Calculated properties

DFT-HSE06 run on AgMo5 (C2/m) finished: density of states N(E) averaged over approximately EF ± 0.4 eV = 0.464 states/eV per atom
SOGGA11 run on Ga2NbV2 (P4/mbm), neutral vanadium-on-Nb antisite defect, 30-atom supercell finished: density of states N(E) averaged over approximately EF ± 0.4 eV = 0.646 states/eV per atom
TASK run on Pd7Cu2 (P-31m), Zn substituting for Cu, 16.7% Zn finished: density of states N(E) averaged over approximately EF ± 0.4 eV = 1.048 states/eV per atom
r2SCAN-L run on Co3NiPt2Si3 (P3m1), Bi_Si defect (next to 7 Co and 1 Pt), 1/12 substitution finished: density of states N(E) averaged over approximately EF ± 0.4 eV = 0.645 states/eV per atom
DFT-PBEsol run on Cu6GeSe8Ti (I-4m2), Te_Se defect (next to 3 Cu and 1 Ti), 1/16 substitution finished: density of states N(E) averaged over approximately EF ± 0.4 eV = 0.495 states/eV per atom
r2SCAN+SOC run on AuC2CuV4 (P-6m2) finished: density of states N(E) averaged over approximately EF ± 0.4 eV = 0.647 states/eV per atom
DFT-PBEsol run on Y2NbIr4Si3 (P-4m2), Ga substituting for Si (5-fold site), 1 in 12 finished: density of states N(E) averaged over approximately EF ± 0.4 eV = 0.561 states/eV per atom
HSE03 run on Fe5Al8 (I-43m), Pd substituting for Fe (12-fold site), 1 in 10 finished: density of states N(E) averaged over approximately EF ± 0.4 eV = 0.351 states/eV per atom, spin polarization near the Fermi level = -19.27 %, M_tot per cell = 20.5 Bohr magnetons, maximum site-projected spin moment = 2.949 Bohr magnetons
DFT-PBEsol run on SbSc3Se2 (C2/c), Te_Se defect (site 1 of 2), 1/12 substitution finished: density of states N(E) averaged over approximately EF ± 0.4 eV = 0.530 states/eV per atom
r2SCAN+SOC run on NTi2Zn MAX phase, Bi_Ti defect, Bi doping level: 25% finished: density of states N(E) averaged over approximately EF ± 0.4 eV = 0.440 states/eV per atom
DFT (LDA) run on Ca2Ga3Ir4Zn (P-4m2), neutral Zn_Ca defect, 30-atom supercell finished: density of states N(E) averaged over approximately EF ± 0.4 eV = 0.433 states/eV per atom
rev-vdW-DF2 run on CNbSnV (P-6m2) finished: density of states N(E) averaged over approximately EF ± 0.4 eV = 0.664 states/eV per atom